Simulation summary

At the detailed balance with unit sticking on optB88-vdW//rev-vdW-DF2 level, adsorbed Mo(C$_{6}$H$_{6}$)$_{2}$ on Mo(321) (remark: the same calculation in rev-vdW-DF2 missed its lab check on binding energies) shows a base-10 logarithm of the desorption rate constant in s⁻¹ at 200 °C of -32.8, a base-10 logarithm of the desorption rate constant in s⁻¹ at 300 °C of -24.1 and a base-10 logarithm of the desorption rate constant in s⁻¹ at 400 °C of -18.1.